{"formula": "H interstitial near the amorphous HfO2/monolayer WS2 interface", "case": "0.4 Å into the monolayer WS2 from interface 2, bonded to 1 O at charge +1, bonded to 1 Hf at charge -1", "xc": "HSE06+D3(BJ)", "remark": "one site in one model; this method missed its lab check", "isotropic W-183 hyperfine coupling constant of the atom with the largest spin density, charge state 0 [MHz]": 51.1}